Relaxed structures from a DFT study of W on Hf's site at the coherent twin boundary through the cations on (111) in HfN (Fm-3m)

They can include metastable forms and reference structures, such as a clean host or a free molecule. Learned potentials proposed many of the starting structures, and made any amorphous part.

A guest at one site (Hf125N126W), relaxed in r2SCAN:
252
Lattice="9.6 0 0 -4.8 8.3139 0 0 0 36.7369" pbc="T T T"
Hf -0.018 3.705 1.24
Hf 6.418 3.705 1.24
Hf -1.6 6.446 1.24
Hf 1.586 0.916 1.258
Hf 4.814 0.916 1.258
Hf 8 0.912 1.26
Hf 3.2 3.712 1.258
Hf 1.61 6.472 1.26
Hf 4.79 6.472 1.26
N 3.2 1.848 2.54
N 3.2 7.39 2.549
N 0.025 1.868 2.561
N 6.375 1.868 2.561
N -1.6 4.619 2.584
N 1.594 4.587 2.561
N 4.806 4.587 2.561
N -3.17 7.401 2.561
N -0.03 7.401 2.561
Hf 8 2.746 3.841
Hf 0.022 5.555 3.841
Hf 3.2 5.566 3.829
Hf 6.378 5.555 3.841
Hf 1.621 8.302 3.829
Hf 4.779 8.302 3.829
Hf 3.2 0.042 3.917
Hf 1.636 2.75 3.917
Hf 4.764 2.75 3.917
N 1.507 0.87 5.154
N 4.893 0.87 5.154
N 8 0.944 5.194
N -0.001 3.695 5.181
N 6.401 3.695 5.181
N 3.2 3.803 5.154
N -1.6 6.466 5.181
N 1.583 6.456 5.194
N 4.817 6.456 5.194
W 3.2 1.848 6.22
Hf 3.2 7.39 6.447
Hf 0.036 1.849 6.498
Hf 6.364 1.849 6.498
Hf -1.6 4.619 6.486
Hf 1.616 4.587 6.498
Hf 4.784 4.587 6.498
Hf -3.181 7.42 6.498
Hf -0.019 7.42 6.498
N 0.001 0 7.729
N 6.399 0 7.729
N 3.2 0.064 7.705
N 1.655 2.739 7.705
N 4.745 2.739 7.705
N 8 2.757 7.716
N 0.013 5.55 7.716
N 3.2 5.542 7.729
N 6.388 5.55 7.716
Hf 1.612 0.931 9.11
Hf 4.788 0.931 9.11
Hf 8 0.92 9.111
Hf -0.012 3.702 9.121
Hf 3.2 3.682 9.11
Hf 6.412 3.702 9.121
Hf -1.6 6.452 9.121
Hf 1.603 6.468 9.111
Hf 4.797 6.468 9.111
N 0.001 0.001 10.509
N 6.399 0.001 10.509
N -1.6 2.778 10.504
N 1.591 2.777 10.498
N 4.809 2.777 10.498
N -3.195 5.539 10.504
N -0.005 5.539 10.504
N 3.2 5.541 10.509
N -1.6 8.303 10.498
Hf 0 1.846 11.758
Hf 3.2 1.848 11.753
Hf 6.4 1.846 11.758
Hf -1.6 4.619 11.794
Hf 1.601 4.619 11.758
Hf 4.799 4.619 11.758
Hf -3.201 7.391 11.758
Hf 0.001 7.391 11.758
Hf 3.2 7.39 11.773
N 1.603 0.926 13.057
N 4.797 0.926 13.057
N 8 0.926 13.055
N 0.007 3.691 13.055
N 3.2 3.691 13.057
N 6.393 3.691 13.055
N -1.6 6.474 13.055
N 1.598 6.465 13.055
N 4.802 6.465 13.055
Hf 0 0 14.387
Hf 6.4 0 14.387
Hf 1.594 2.775 14.389
Hf 4.806 2.775 14.389
Hf 8 2.769 14.387
Hf 0.002 5.544 14.387
Hf 3.2 5.543 14.387
Hf 6.398 5.544 14.387
Hf -1.6 8.307 14.389
N 0.001 1.845 15.696
N 3.2 1.848 15.684
N 6.399 1.845 15.696
N -1.6 4.619 15.696
N 1.602 4.619 15.696
N 4.798 4.619 15.696
N -3.202 7.392 15.696
N 0.002 7.392 15.696
N 3.2 7.39 15.695
Hf 1.604 0.926 16.991
Hf 4.796 0.926 16.991
Hf 8 0.926 16.99
Hf 0.002 3.694 16.993
Hf 3.2 3.691 16.991
Hf 6.398 3.694 16.993
Hf -1.6 6.468 16.993
Hf 1.598 6.465 16.99
Hf 4.802 6.465 16.99
N 3.2 -0.001 18.304
N 6.401 -0.001 18.298
N 9.599 -0.001 18.298
N -1.6 2.773 18.302
N 1.599 2.772 18.304
N 4.801 2.772 18.304
N -3.199 5.542 18.302
N -0.001 5.542 18.302
N 3.2 5.544 18.298
Hf -0.001 1.845 19.612
Hf 3.2 1.848 19.608
Hf 6.401 1.845 19.612
Hf -1.6 4.619 19.611
Hf 1.602 4.621 19.612
Hf 4.798 4.621 19.612
Hf -3.202 7.391 19.612
Hf 0.002 7.391 19.612
Hf 3.2 7.39 19.615
N 1.602 0.925 20.91
N 4.798 0.925 20.91
N 8 0.926 20.911
N 0 3.695 20.907
N 3.2 3.692 20.91
N 6.4 3.695 20.907
N -1.6 6.466 20.907
N 1.598 6.465 20.911
N 4.802 6.465 20.911
Hf 3.2 -0.001 22.217
Hf 6.401 -0.001 22.214
Hf 9.599 -0.001 22.214
Hf -1.6 2.774 22.218
Hf 1.599 2.772 22.217
Hf 4.801 2.772 22.217
Hf -3.198 5.541 22.218
Hf -0.002 5.541 22.218
Hf 3.2 5.544 22.214
N 0.001 1.844 23.547
N 3.2 1.848 23.547
N 6.399 1.844 23.547
N -1.6 4.619 23.548
N 1.603 4.619 23.547
N 4.797 4.619 23.547
N -3.202 7.392 23.547
N 0.002 7.392 23.547
N 3.2 7.39 23.548
Hf 1.601 0.924 24.841
Hf 4.799 0.924 24.841
Hf 8 0.925 24.838
Hf -0.002 3.696 24.834
Hf 3.2 3.694 24.841
Hf 6.402 3.696 24.834
Hf -1.6 6.464 24.834
Hf 1.599 6.466 24.838
Hf 4.801 6.466 24.838
N 6.401 -0.001 26.1
N 9.599 -0.001 26.1
N -1.6 2.772 26.104
N 1.598 2.772 26.102
N 4.802 2.772 26.102
N -3.2 5.542 26.104
N 0 5.542 26.104
N 3.2 5.544 26.1
N -1.6 8.312 26.102
Hf 0.001 1.848 27.493
Hf 3.2 1.848 27.494
Hf 6.399 1.848 27.493
Hf -1.6 4.619 27.494
Hf 1.6 4.618 27.493
Hf 4.8 4.618 27.493
Hf -3.199 7.391 27.493
Hf -0.001 7.391 27.493
Hf 3.2 7.39 27.494
N 0.001 0.001 28.882
N 3.2 0.004 28.886
N 6.399 0.001 28.882
N 1.604 2.769 28.886
N 4.796 2.769 28.886
N 8 2.768 28.889
N 0.003 5.544 28.889
N 3.2 5.542 28.882
N 6.397 5.544 28.889
Hf 1.596 0.921 30.148
Hf 4.804 0.921 30.148
Hf 8 0.917 30.144
Hf 0.002 3.694 30.134
Hf 3.2 3.7 30.148
Hf 6.398 3.694 30.134
Hf -1.6 6.469 30.134
Hf 1.606 6.47 30.144
Hf 4.794 6.47 30.144
N 3.2 1.848 31.426
N 0.002 1.859 31.438
N 6.398 1.859 31.438
N -1.6 4.619 31.441
N 1.591 4.611 31.438
N 4.809 4.611 31.438
N -3.189 7.386 31.438
N -0.011 7.386 31.438
N 3.2 7.39 31.435
Hf 3.2 0.014 32.778
Hf 1.612 2.764 32.778
Hf 4.788 2.764 32.778
Hf 8 2.759 32.773
Hf 0.011 5.549 32.773
Hf 3.2 5.548 32.764
Hf 6.389 5.549 32.773
Hf 1.605 8.311 32.764
Hf 4.795 8.311 32.764
N 1.589 0.917 34.076
N 4.811 0.917 34.076
N 8 0.922 34.084
N -0.01 3.701 34.061
N 3.2 3.708 34.076
N 6.41 3.701 34.061
N -1.6 6.455 34.061
N 1.602 6.467 34.084
N 4.798 6.467 34.084
Hf 3.2 1.848 35.365
Hf 0.006 1.861 35.371
Hf 6.394 1.861 35.371
Hf -1.6 4.619 35.39
Hf 1.592 4.607 35.371
Hf 4.808 4.607 35.371
Hf -3.186 7.389 35.371
Hf -0.014 7.389 35.371
Hf 3.2 7.39 35.366
N 3.2 0.009 36.698
N 8 2.748 36.68
N 1.607 2.767 36.698
N 4.793 2.767 36.698
N 3.2 5.544 36.665
N 0.02 5.554 36.68
N 6.38 5.554 36.68
N 1.601 8.313 36.665
N 4.799 8.313 36.665

A guest at one site (Hf125N126W), relaxed in r2SCAN:
252
Lattice="9.6 0 0 -4.8 8.3139 0 0 0 36.7369" pbc="T T T"
Hf 0 3.734 1.243
Hf -1.566 6.447 1.243
Hf 1.566 6.447 1.243
Hf 1.597 0.922 1.26
Hf 4.8 0.925 1.254
Hf 8.003 0.922 1.26
Hf 3.201 3.694 1.254
Hf 6.399 3.694 1.254
Hf 4.8 6.47 1.26
N 0 1.824 2.545
N -3.22 7.402 2.545
N 3.22 7.402 2.545
N 3.197 1.846 2.558
N 6.403 1.846 2.558
N -1.62 4.607 2.564
N 1.62 4.607 2.564
N 4.8 4.623 2.558
N 0 7.413 2.564
Hf -1.575 2.745 3.835
Hf 1.575 2.745 3.835
Hf 4.8 2.771 3.849
Hf 0 5.543 3.836
Hf -3.21 5.577 3.835
Hf 3.21 5.577 3.835
Hf -1.635 8.305 3.835
Hf 1.635 8.305 3.835
W 0 0 3.984
N 4.8 0.921 5.168
N 1.668 0.963 5.184
N 7.932 0.963 5.184
N 0 3.695 5.173
N 3.197 3.697 5.168
N 6.403 3.697 5.168
N 4.8 6.387 5.184
N -1.6 6.467 5.173
N 1.6 6.467 5.173
Hf 0 1.814 6.414
Hf -3.229 7.407 6.414
Hf 3.229 7.407 6.414
Hf 3.199 1.847 6.505
Hf 6.401 1.847 6.505
Hf -1.603 4.617 6.47
Hf 1.603 4.617 6.47
Hf 4.8 4.62 6.505
Hf 0 7.393 6.47
N 0 0 7.721
N -1.583 2.763 7.715
N 1.583 2.763 7.715
N 4.8 2.771 7.713
N 0 5.543 7.718
N -3.199 5.561 7.715
N 3.199 5.561 7.715
N -1.616 8.304 7.715
N 1.616 8.304 7.715
Hf 1.599 0.923 9.109
Hf 4.8 0.917 9.114
Hf 8.001 0.923 9.109
Hf 0 3.696 9.111
Hf 3.194 3.698 9.114
Hf 6.406 3.698 9.114
Hf -1.599 6.466 9.111
Hf 1.599 6.466 9.111
Hf 4.8 6.468 9.109
N 0 0 10.505
N 3.201 0.004 10.503
N 6.399 0.004 10.503
N 1.604 2.77 10.503
N 4.8 2.771 10.499
N 7.996 2.77 10.503
N 0 5.543 10.503
N 3.203 5.54 10.503
N 6.397 5.54 10.503
Hf 0 1.849 11.761
Hf 3.2 1.848 11.773
Hf 6.4 1.848 11.773
Hf -1.598 4.62 11.768
Hf 1.598 4.62 11.768
Hf 4.8 4.618 11.773
Hf -3.199 7.389 11.761
Hf 0 7.388 11.768
Hf 3.199 7.389 11.761
N 1.596 0.922 13.057
N 4.8 0.922 13.056
N 8.004 0.922 13.057
N 0 3.692 13.057
N 3.198 3.696 13.056
N 6.402 3.696 13.056
N -1.603 6.468 13.057
N 1.603 6.468 13.057
N 4.8 6.471 13.057
Hf 0 0 14.39
Hf 3.202 0.001 14.387
Hf 6.398 0.001 14.387
Hf 1.602 2.772 14.387
Hf 4.8 2.771 14.387
Hf 7.998 2.772 14.387
Hf 0 5.543 14.385
Hf 3.2 5.54 14.387
Hf 6.4 5.54 14.387
N 0 1.849 15.693
N 3.199 1.847 15.696
N 6.401 1.847 15.696
N -1.599 4.62 15.696
N 1.599 4.62 15.696
N 4.8 4.619 15.696
N -3.199 7.39 15.693
N 0 7.388 15.696
N 3.199 7.39 15.693
Hf 1.598 0.923 16.993
Hf 4.8 0.925 16.994
Hf 8.002 0.923 16.993
Hf 0 3.693 16.994
Hf 3.201 3.694 16.994
Hf 6.399 3.694 16.994
Hf -1.602 6.467 16.994
Hf 1.602 6.467 16.994
Hf 4.8 6.468 16.993
N 0 0 18.305
N 3.2 0.001 18.303
N 6.4 0.001 18.303
N 1.601 2.771 18.303
N 4.8 2.771 18.305
N 7.999 2.771 18.303
N 0 5.543 18.298
N 3.201 5.542 18.303
N 6.399 5.542 18.303
Hf 0 1.849 19.611
Hf 3.199 1.847 19.612
Hf 6.401 1.847 19.612
Hf -1.597 4.621 19.612
Hf 1.597 4.621 19.612
Hf 4.8 4.619 19.612
Hf -3.198 7.389 19.611
Hf 0 7.386 19.612
Hf 3.198 7.389 19.611
N 1.599 0.923 20.91
N 4.8 0.925 20.907
N 8.001 0.923 20.91
N 0 3.693 20.913
N 3.201 3.695 20.907
N 6.399 3.695 20.907
N -1.602 6.468 20.913
N 1.602 6.468 20.913
N 4.8 6.468 20.91
Hf 0 0 22.219
Hf 3.201 0.002 22.217
Hf 6.399 0.002 22.217
Hf 1.602 2.772 22.217
Hf 4.8 2.771 22.221
Hf 7.998 2.772 22.217
Hf 0 5.543 22.214
Hf 3.201 5.54 22.217
Hf 6.399 5.54 22.217
N 0 1.848 23.547
N 3.197 1.846 23.549
N 6.403 1.846 23.549
N -1.598 4.62 23.548
N 1.598 4.62 23.548
N 4.8 4.622 23.549
N -3.2 7.39 23.547
N 0 7.387 23.548
N 3.2 7.39 23.547
Hf 1.6 0.924 24.842
Hf 4.8 0.925 24.836
Hf 8 0.924 24.842
Hf 0 3.695 24.84
Hf 3.201 3.694 24.836
Hf 6.399 3.694 24.836
Hf -1.6 6.466 24.84
Hf 1.6 6.466 24.84
Hf 4.8 6.466 24.842
N 0 0 26.1
N 3.201 0 26.102
N 6.399 0 26.102
N -1.601 2.772 26.102
N 1.601 2.772 26.102
N 4.8 2.771 26.104
N -3.199 5.541 26.102
N 0 5.543 26.102
N 3.199 5.541 26.102
Hf 0 1.847 27.493
Hf 3.2 1.847 27.493
Hf 6.4 1.847 27.493
Hf -1.6 4.619 27.494
Hf 1.6 4.619 27.494
Hf 4.8 4.619 27.493
Hf -3.2 7.39 27.493
Hf 0 7.391 27.494
Hf 3.2 7.39 27.493
N 0 0 28.883
N 3.197 0 28.886
N 6.403 0 28.886
N -1.598 2.769 28.886
N 1.598 2.769 28.886
N 4.8 2.771 28.89
N -3.201 5.545 28.886
N 0 5.543 28.884
N 3.201 5.545 28.886
Hf 1.599 0.923 30.145
Hf 4.8 0.919 30.139
Hf 8.001 0.923 30.145
Hf 0 3.7 30.147
Hf 3.196 3.698 30.139
Hf 6.404 3.698 30.139
Hf -1.596 6.464 30.147
Hf 1.596 6.464 30.147
Hf 4.8 6.467 30.145
N 0 1.845 31.433
N 3.206 1.851 31.438
N 6.394 1.851 31.438
N -1.61 4.613 31.438
N 1.61 4.613 31.438
N 4.8 4.612 31.438
N -3.202 7.391 31.433
N 0 7.402 31.438
N 3.202 7.391 31.433
Hf 0 0 32.779
Hf -1.592 2.771 32.771
Hf 1.592 2.771 32.771
Hf 4.8 2.771 32.776
Hf -3.197 5.55 32.771
Hf 0 5.543 32.751
Hf 3.197 5.55 32.771
Hf -1.604 8.307 32.771
Hf 1.604 8.307 32.771
N 1.607 0.928 34.074
N 4.8 0.922 34.066
N 7.993 0.928 34.074
N 0 3.701 34.083
N 3.198 3.696 34.066
N 6.402 3.696 34.066
N -1.595 6.463 34.083
N 1.595 6.463 34.083
N 4.8 6.458 34.074
Hf 0 1.836 35.369
Hf 3.202 1.849 35.372
Hf 6.398 1.849 35.372
Hf -1.608 4.614 35.378
Hf 1.608 4.614 35.378
Hf 4.8 4.616 35.372
Hf -3.21 7.396 35.369
Hf 0 7.399 35.378
Hf 3.21 7.396 35.369
N 0 5.543 36.648
N 0 0 36.69
N -1.589 2.766 36.687
N 1.589 2.766 36.687
N 4.8 2.771 36.682
N -3.199 5.554 36.687
N 3.199 5.554 36.687
N -1.61 8.307 36.687
N 1.61 8.307 36.687

A guest at one site (Hf125N126W), relaxed in r2SCAN with forces of up to 0.11 eV/Å left:
252
Lattice="9.6 0 0 -4.8 8.3139 0 0 0 36.7369" pbc="T T T"
W 1.6 0.924 1.193
Hf 1.6 6.466 1.235
Hf 4.759 0.925 1.252
Hf 8.041 0.925 1.252
Hf 0.02 3.659 1.252
Hf 3.18 3.659 1.252
Hf 6.4 3.695 1.259
Hf -1.622 6.502 1.252
Hf 4.822 6.502 1.252
N 6.4 1.827 2.517
N -1.582 4.629 2.517
N 1.6 4.62 2.539
N 4.782 4.629 2.517
N 0.001 7.389 2.539
N 3.199 7.389 2.539
N -0.009 1.852 2.564
N 3.209 1.852 2.564
N -3.2 7.38 2.564
Hf 0.013 0.007 3.818
Hf 3.187 0.007 3.818
Hf 6.4 0.006 3.843
Hf 1.6 2.757 3.818
Hf -0.005 5.54 3.843
Hf 3.205 5.54 3.843
Hf 4.842 2.796 3.861
Hf 7.958 2.796 3.861
Hf 6.4 5.494 3.861
N 1.6 0.924 5.171
N 4.779 0.916 5.166
N 8.021 0.916 5.166
N 0.017 3.68 5.166
N 3.183 3.68 5.166
N 6.4 3.695 5.2
N -1.604 6.488 5.166
N 1.6 6.466 5.17
N 4.804 6.488 5.166
Hf 6.4 1.855 6.449
Hf -1.607 4.615 6.449
Hf 4.807 4.615 6.449
Hf -0.001 1.848 6.47
Hf 3.201 1.848 6.47
Hf 1.6 4.628 6.475
Hf -3.2 7.389 6.47
Hf 0.008 7.385 6.475
Hf 3.192 7.385 6.475
N 3.201 -0.001 7.721
N 6.4 0.007 7.725
N 9.599 -0.001 7.721
N 1.6 2.772 7.721
N 4.802 2.773 7.728
N 7.998 2.773 7.728
N -0.006 5.539 7.725
N 3.206 5.539 7.725
N 6.4 5.54 7.728
Hf 1.6 0.924 9.117
Hf 4.8 0.924 9.115
Hf 8 0.924 9.115
Hf 0 3.694 9.115
Hf 3.2 3.694 9.115
Hf 6.4 3.695 9.121
Hf -1.601 6.466 9.115
Hf 1.6 6.466 9.118
Hf 4.801 6.466 9.115
N -1.598 2.77 10.508
N 1.6 2.774 10.506
N 4.798 2.77 10.508
N -3.2 5.544 10.508
N 0.003 5.544 10.508
N 3.197 5.544 10.508
N -1.598 8.313 10.506
N 1.6 8.311 10.508
N 4.798 8.313 10.506
Hf 0 1.847 11.767
Hf 3.2 1.847 11.767
Hf 6.4 1.847 11.765
Hf -1.6 4.619 11.765
Hf 1.6 4.619 11.773
Hf 4.8 4.619 11.765
Hf -3.2 7.391 11.767
Hf 0 7.39 11.773
Hf 3.2 7.39 11.773
N 1.6 0.924 13.06
N 4.801 0.926 13.06
N 7.999 0.926 13.06
N -0.002 3.695 13.06
N 3.202 3.695 13.06
N 6.4 3.695 13.06
N -1.601 6.465 13.06
N 1.6 6.466 13.061
N 4.801 6.465 13.06
Hf -0.001 0 14.392
Hf 3.201 0 14.392
Hf -1.599 2.771 14.393
Hf 1.6 2.772 14.392
Hf 4.799 2.771 14.393
Hf -3.2 5.543 14.393
Hf 0.001 5.543 14.393
Hf 3.199 5.543 14.393
Hf 1.6 8.313 14.393
N 0.001 1.847 15.699
N 3.199 1.847 15.699
N 6.4 1.848 15.697
N -1.6 4.619 15.697
N 1.6 4.617 15.7
N 4.8 4.619 15.697
N -3.2 7.391 15.699
N -0.001 7.391 15.7
N 3.201 7.391 15.7
Hf 1.6 0.924 16.996
Hf 4.801 0.924 16.995
Hf 7.999 0.924 16.995
Hf -0.001 3.696 16.995
Hf 3.201 3.696 16.995
Hf 6.4 3.695 16.993
Hf -1.6 6.465 16.995
Hf 1.6 6.466 16.994
Hf 4.8 6.465 16.995
N -0.001 0 18.304
N 3.201 0 18.304
N -1.6 2.771 18.306
N 1.6 2.772 18.304
N 4.8 2.771 18.306
N -3.2 5.542 18.306
N 0.001 5.543 18.307
N 3.199 5.543 18.307
N 1.6 8.313 18.307
Hf 0.001 1.847 19.616
Hf 3.199 1.847 19.616
Hf 6.4 1.848 19.616
Hf -1.601 4.618 19.616
Hf 1.6 4.617 19.616
Hf 4.801 4.618 19.616
Hf -3.2 7.392 19.616
Hf -0.002 7.391 19.616
Hf 3.202 7.391 19.616
N 1.6 0.924 20.915
N 4.801 0.924 20.913
N 7.999 0.924 20.913
N -0.001 3.696 20.913
N 3.201 3.696 20.913
N 6.4 3.695 20.914
N -1.6 6.465 20.913
N 1.6 6.466 20.911
N 4.8 6.465 20.913
Hf 3.201 -0.001 22.219
Hf 9.599 -0.001 22.219
Hf -1.599 2.771 22.219
Hf 1.6 2.772 22.219
Hf 4.8 2.771 22.219
Hf -3.2 5.543 22.219
Hf 0.001 5.543 22.221
Hf 3.199 5.543 22.221
Hf 1.6 8.313 22.221
N 0.001 1.847 23.55
N 3.199 1.847 23.55
N -3.2 7.391 23.55
N 6.4 1.849 23.55
N -1.601 4.618 23.55
N 1.6 4.618 23.552
N 4.801 4.618 23.55
N -0.001 7.391 23.552
N 3.201 7.391 23.552
Hf 1.6 0.924 24.841
Hf 4.8 0.924 24.842
Hf 8 0.924 24.842
Hf 0 3.695 24.842
Hf 3.2 3.695 24.842
Hf 6.4 3.695 24.846
Hf -1.6 6.466 24.842
Hf 1.6 6.466 24.841
Hf 4.8 6.466 24.842
N 0 0 26.105
N 3.2 0 26.105
N -1.599 2.771 26.103
N 1.6 2.771 26.105
N 4.799 2.771 26.103
N -3.2 5.544 26.103
N 0.002 5.544 26.105
N 3.198 5.544 26.105
N 1.6 8.312 26.105
Hf 0 1.848 27.496
Hf 3.2 1.848 27.496
Hf 6.4 1.847 27.496
Hf -1.6 4.619 27.496
Hf 1.6 4.618 27.496
Hf 4.8 4.619 27.496
Hf -3.2 7.39 27.496
Hf -0.001 7.391 27.496
Hf 3.201 7.391 27.496
N 6.4 0.001 28.89
N 1.6 2.774 28.888
N 4.804 2.773 28.883
N 7.996 2.773 28.883
N -0.001 5.542 28.89
N 3.201 5.542 28.89
N 6.4 5.538 28.883
N -1.598 8.313 28.888
N 4.798 8.313 28.888
Hf 1.6 0.924 30.14
Hf 4.798 0.931 30.146
Hf 8.002 0.931 30.146
Hf -0.006 3.689 30.146
Hf 3.206 3.689 30.146
Hf -1.608 6.464 30.146
Hf 1.6 6.466 30.13
Hf 4.808 6.464 30.146
Hf 6.4 3.695 30.163
N 0.001 1.847 31.444
N 3.199 1.847 31.444
N 6.4 1.832 31.436
N -1.586 4.627 31.436
N 1.6 4.626 31.435
N 4.786 4.627 31.436
N -3.2 7.391 31.444
N 0.006 7.386 31.435
N 3.194 7.386 31.435
Hf 0.004 0.002 32.773
Hf 3.196 0.002 32.773
Hf 6.4 0.004 32.779
Hf 1.6 2.767 32.773
Hf 4.813 2.779 32.766
Hf 7.987 2.779 32.766
Hf -0.004 5.54 32.779
Hf 3.204 5.54 32.779
Hf 6.4 5.527 32.766
N 1.6 0.924 34.084
N 4.781 0.931 34.082
N 8.019 0.931 34.082
N 0.003 3.675 34.082
N 3.197 3.675 34.082
N 6.4 3.695 34.089
N -1.616 6.479 34.082
N 1.6 6.466 34.058
N 4.816 6.479 34.082
Hf 1.6 4.646 35.346
Hf 0.024 7.376 35.346
Hf 3.176 7.376 35.346
Hf 0.02 1.836 35.403
Hf 3.18 1.836 35.403
Hf 6.4 1.84 35.366
Hf -1.594 4.622 35.366
Hf 4.794 4.622 35.366
Hf -3.2 7.413 35.403
N 6.4 0.014 36.693
N -1.601 2.772 36.68
N 1.6 2.816 36.653
N 4.801 2.772 36.68
N -3.2 5.542 36.68
N -0.012 5.535 36.693
N 3.212 5.535 36.693
N -1.562 8.292 36.653
N 4.762 8.292 36.653
